## amorphous Al2O3 surface with an OH density of 7.2 nm⁻², reaction O-H* + SiMe2Cl2 → O-SiMe2Cl* + HCl (SiMe2Cl2 = dichlorodimethylsilane), 1.11 nm² surface unit cell, gas-phase pressure of 10 Pa
transition-state theory on r2SCAN+rVV10 results
remark: this method missed its lab check on sticking probabilities; one patch of a glass that a learned potential made; the slab has a lower form
Arrhenius activation energy of the surface reaction starting from the adsorbed state at 250 °C: 0.02 eV
log10 of the forward prefactor in s⁻¹ at 250 °C, with the adsorbed state as the initial state: 13.0
log10 of the rate constant from the adsorbed state in s⁻¹ at 250 °C: 12.8
log10 of the reaction probability per surface collision at 250 °C: 0.0

## cubic Al2Pt (space group Fm-3m), CaF2-type, under uniaxial tensile stress along [100]
DFT-r2SCAN results
remark: past the first instability in r2SCAN
ρv² of the slowest elastic wave at 10% elongation: -7.9 GPa
ρv² of the slowest elastic wave at 12.5% elongation: -18.7 GPa
ρv² of the slowest elastic wave at 20% elongation: -36.7 GPa
ρv² of the slowest elastic wave at 30% elongation: -67.1 GPa
ρv² of the slowest elastic wave at 47.5% elongation: -29.3 GPa

## single Mo atom adsorbed on a pseudomorphic Cu bilayer on Ru(0001)
RPBE results
remark: the same calculation in r2SCAN+rVV10 missed its lab check on metal adatoms; the adatom is metastable, as it's lower once it enters or rearranges the surface; functionals disagree on its spin; the added element's arrangement is assumed
energy change on adsorbing an isolated atom on the surface (negative if bound): -1.937 eV

## hexagonal CSi (space group P6_3mc), Ge_Si at the (4,1) SF on (0001), 4H polytype, Zhdanov stacking sequence running towards the silicon face, in the 0 charge state
HSE06 on r2SCAN geometries (VASP) results
remark: not checked against measurements
segregation energy at the site closest to the fault plane (relative to the bulk hexagonal site, negative if bound): 0.019 eV
segregation energy at the most stable site near the fault (relative to the bulk hexagonal site, negative if bound): 0.001 eV

## dissociation of adsorbed CH3Cl into CH3* and Cl* on Al-terminated θ-CuAl2(001)
rev-vdW-DF2 results
length of the breaking C-Cl bond in the transition state: 2.39 angstrom
imaginary frequency of the transition state (magnitude, rigid slab): 264 cm⁻¹
q_Bader(ads) at the TS: -0.59 e
ZPE difference between transition state and initial state: -0.11 eV

## a-InGaZnO4 at a low density of 5.24 g/cm³, O atom (bonded to 1 In, 1 Ga and 1 Zn; 3.90 Å from the defect) at interstitial H (charge +1; as a hydroxyl; nearest metals Ga at 2.4 Å, Zn at 2.5 Å, In at 2.9 Å, Zn at 2.9 Å and Zn at 3.0 Å)
HSE06 on r2SCAN geometries results
remark: such values missed their lab check; a learned potential made the glass; includes a lasting rearrangement of the glass
¹⁷O quadrupole coupling C_Q (eQV_zz/h): 3.19 MHz

## cubic BAs (space group F-43m), Sn on As's site, charge -1, no free-carrier scattering, 1e20 defects/cm³
HSE06 (partly with r2SCAN force constants) + T-matrix and Boltzmann transport results
remark: the same calculation in r2SCAN missed its lab check on dopants that give free carriers
average phonon-defect scattering rate at 1.5 THz: 0.12 ns⁻¹
average phonon-defect scattering rate at 2 THz: 0.47 ns⁻¹
average phonon-defect scattering rate at 3 THz: 6.1 ns⁻¹
average phonon-defect scattering rate at 4 THz: 84 ns⁻¹
average phonon-defect scattering rate at 6 THz: 43 ns⁻¹
average phonon-defect scattering rate at 8 THz: 29 ns⁻¹

## amorphous SiO2 with 4.1 OH per nm², reaction OH* + MeSO3H → O3SMe* + H2O (MeSO3H = methanesulfonic acid), 1.45 nm² cell, gas at 10 Pa
transition-state theory on rev-vdW-DF2//r2SCAN+rVV10 results
remark: this method missed its lab check on sticking probabilities; one patch of a glass that a learned potential made; the slab has a lower form
log10 of the net turnover frequency in s⁻¹ at 150 °C, neglecting competing reactions: 2.5
log10 of the net turnover frequency in s⁻¹ at 250 °C, neglecting competing reactions: 1.5
log10 of the net turnover frequency in s⁻¹ at 350 °C, neglecting competing reactions: 0.7
log10 of the net turnover frequency in s⁻¹ at 450 °C, neglecting competing reactions: 0.2

## hydroxylated monoclinic ZrO2(-111), with 4.5 bridging OH per nm², etch step *Zr + *OH + HF(g) + H2O(g) → *Zr-F + H2O(g) + H2O(g) (HF turning OH into H2O, with H2O as the proton's relay), cell area 1.33 nm²
r2SCAN+rVV10 results
bond length of the newly formed Zr–F bond in the product state: 1.98 angstrom

## EtOH adsorbed on Si(100)-(2×1), with one OH and one H on each dimer, and every OH on the same side of the row, coverage 0.85 per nm², intact
r2SCAN+rVV10 in VASP results
remark: not checked against measurements
E_ad (negative values indicate attraction to the surface): -0.82 eV

## pseudomorphic Ti/Pd(110), 1 ML
r2SCAN+rVV10 results
remark: the slab's magnetism may be an artefact
work function (WF): 3.46 eV
minimum first-layer–substrate Pd distance: 2.49 angstrom
Bader charge per atom in the first layer: 1.10 e
magnitude of the Hirshfeld spin population N↑ − N↓ per atom in the top layer: 1.00 Bohr magnetons
surface-layer d-band centre with respect to the Fermi level: 0.69 eV

## gas-phase oxidative addition Ru(PhEt) + CH3OH → RuH(CH3O)(PhEt), PhEt: ethylbenzene
ωB97X-D3(BJ) (ωB97X-V for some structures) results
singlet TS entropy relative to isolated reactants (T = 298 K, p = 1 bar): -188.9 J/(mol K)
ΔZPVE from the separated reactants to the singlet TS: -5.6 kJ/mol

## unmodified copper (100), ordered monolayer of the sulfonic acid C18H38O3S (R-SO3H → RSO3* + ½ H2, R = octadecyl)
optB88-vdW on rev-vdW-DF2 geometries results
remark: not checked against measurements; a small difference, which magnifies errors
differential reaction energy per molecule from 3.94 to 4.51 molecules/nm² (negative = favorable): -4.0 eV
differential reaction energy per molecule from 4.51 to 5.26 molecules/nm² (negative = favorable): -3.1 eV

## gas-phase reaction [LaEt3]2 → 2 LaEt3
r2SCAN-D4//PBE0-D3(BJ) results
remark: not checked against measurements
dissociation enthalpy at 298 K: 185.9 kJ/mol

## GaF3(01-12) at its fivefold site, reaction Ga* + F* + Hacac(g) → Ga(acac)* + HF(g) at a top Ga atom (originally bonded to 5 F), 2.01 nm² cell
ωB97M-V//r2SCAN+rVV10 results
remark: not checked against measurements
reaction energy for uptake of the ligand: -1.33 eV

## bond scission of adsorbed SiH2(CH3)2 that gives SiH(CH3)2* and H* on iridium (111)
RPBE//rev-vdW-DF2 results
remark: it probably has a faster way to split; no saddle, as the path falls straight to the products; a reactant or product has no intact minimum
highest energy on the proposed pathway, relative to the vapour-phase reactant: 0.27 eV